V$_4$Mn$_5$ (I4/mmm), applied [001]–[100] shear of +1.5%; DFT (r2SCAN); average nearest-neighbor distance 2.440 angstrom; shortest V–neighbor distance in the first coordination shell 2.436 angstrom; maximum first-shell bond length around vanadium 2.518 angstrom
Ag3Pd3Sn2 (R3m), +2.25% shear strain between [0001] and [1-100]; DFT (r2SCAN); average nearest-neighbor distance 2.775 angstrom; shortest Sn–neighbor distance in the first coordination shell 2.756 angstrom; maximum first-shell bond length around tin 3.345 angstrom
Ag7Al3 (C2/m), +0.75% shear strain between [001] and [010]; DFT (r2SCAN); average nearest-neighbor distance 2.785 angstrom; shortest Al–neighbor distance in the first coordination shell 2.768 angstrom; maximum first-shell bond length around aluminum 2.974 angstrom
VMo$_3$S$_7$Se (Cm), -3% uniaxial deformation along [001], cell otherwise fixed; r2SCAN+D3(BJ); average nearest-neighbor distance 2.368 angstrom; shortest Se–neighbor distance in the first coordination shell 2.497 angstrom; maximum first-shell bond length around selenium 2.512 angstrom
Nb$_2$Ir$_3$Zn (P4/mmm), constrained to the Mn$_2$Ir$_3$Zn lattice; DFT (PBEsol); average nearest-neighbor distance 2.581 angstrom; average of the 12 shortest interatomic distances from the Nb site 2.663 angstrom
Fe$_3$PtPdNi$_7$ (Pmmm), applied [010]–[001] shear of +3.6%; DFT (r2SCAN); average nearest-neighbor distance 2.462 angstrom; shortest Pd–neighbor distance in the first coordination shell 2.594 angstrom; maximum first-shell bond length around palladium 2.711 angstrom
Zr3N (P6322), on the lattice of Zr3O; DFT (r2SCAN); average nearest-neighbor distance 2.255 angstrom; average of the 6 shortest interatomic distances from the N site 2.255 angstrom
Sr$_2$Pt$_6$Sn (C2/m), constrained to the Sr$_2$Ni$_6$Sn lattice; DFT (r2SCAN); average nearest-neighbor distance 2.578 angstrom; mean first-shell distance at the Pt site 2.662 angstrom
BaHgZn2 (R3m), on the lattice of BaMgZn2; DFT (r2SCAN); average nearest-neighbor distance 2.905 angstrom; average of the 6 shortest interatomic distances from the Hg site 2.846 angstrom
NbCo$_4$Pt (F$\bar{4}$3m), (001) in-plane biaxial strain of +3%, no out-of-plane cell relaxation; DFT (PBEsol); average nearest-neighbor distance 2.490 angstrom; shortest Co–neighbor distance in the first coordination shell 2.358 angstrom; maximum first-shell bond length around cobalt 2.418 angstrom
Ga2Al4N3As3 (P3m1), +1.6% uniaxial strain along [1-100], other dimensions held; DFT (PBEsol); average nearest-neighbor distance 2.086 angstrom; shortest As–neighbor distance in the first coordination shell 2.333 angstrom; maximum first-shell bond length around arsenic 2.477 angstrom
Sc$_2$AlSb (Cmcm), constrained to the Sc$_2$SnSb lattice; DFT (r2SCAN); average nearest-neighbor distance 2.853 angstrom; average of the 9 shortest interatomic distances from the Al site 2.955 angstrom
CaAg2SnSe4 (I-42m), on the lattice of CaAg2SnS4; hybrid DFT (HSE06); average nearest-neighbor distance 2.521 angstrom; average of the 4 shortest interatomic distances from the Se site 2.573 angstrom
WC-type zirconium monotelluride, +3% uniaxial deformation along [1$\bar{1}$00], cell otherwise fixed; DFT (r2SCAN); average nearest-neighbor distance 2.948 angstrom; shortest Te–neighbor distance in the first coordination shell 2.948 angstrom; maximum first-shell bond length around tellurium 2.963 angstrom
CoNi4Cu3 (Cmmm), on the lattice of CoNi4Ag3; DFT (r2SCAN); average nearest-neighbor distance 2.586 angstrom; average of the 12 shortest interatomic distances from the Cu site 2.652 angstrom
carborundum (P$\bar{4}$m2), (001) in-plane biaxial strain of +1%, no out-of-plane cell relaxation; DFT (r2SCAN); average nearest-neighbor distance 1.812 angstrom; shortest C–neighbor distance in the first coordination shell 1.724 angstrom; maximum first-shell bond length around carbon 1.871 angstrom
manganese monotelluride (I4/m), constrained to the NiTe lattice; DFT (r2SCAN); average nearest-neighbor distance 2.639 angstrom; average of the 7 shortest interatomic distances from the Mn site 2.652 angstrom
Sr2BiTaO6 (Fm-3m), on the lattice of Ba2BiTaO6; hybrid DFT (HSE06); average nearest-neighbor distance 2.230 angstrom; average of the 12 shortest interatomic distances from the Sr site 3.042 angstrom
Ga$_3$Al$_5$N$_7$P (P3m1), applied [1$\bar{1}$00]–[0001] shear of +0.75%; DFT (r2SCAN); average nearest-neighbor distance 1.936 angstrom; shortest Ga–neighbor distance in the first coordination shell 1.951 angstrom; maximum first-shell bond length around gallium 2.196 angstrom
Fe$_2$PdMn$_6$ (C2/m), (001) in-plane biaxial strain of +1.6%, no out-of-plane cell relaxation; DFT (PBEsol) (remark: not the ground state; doubtful); average nearest-neighbor distance 2.415 angstrom; shortest Mn–neighbor distance in the first coordination shell 2.375 angstrom; maximum first-shell bond length around manganese 2.776 angstrom
BaZnSb$_2$ (I4/mmm), constrained to the BaZnBi$_2$ lattice; DFT (r2SCAN); average nearest-neighbor distance 3.133 angstrom; mean first-shell distance at the Sb site 3.246 angstrom
Sc2Ag (I4/mmm), on the lattice of Ti2Ag; DFT (r2SCAN); average nearest-neighbor distance 2.799 angstrom; average of the 12 shortest interatomic distances from the Sc site 2.920 angstrom
HfAg3 (P4/nmm), on the lattice of TiAg3; DFT (r2SCAN); average nearest-neighbor distance 2.859 angstrom; average of the 12 shortest interatomic distances from the Hf site 2.959 angstrom
Ir5Pd (P4/mmm), on the lattice of Pt5Pd; DFT (r2SCAN); average nearest-neighbor distance 2.733 angstrom; average of the 12 shortest interatomic distances from the Ir site 2.772 angstrom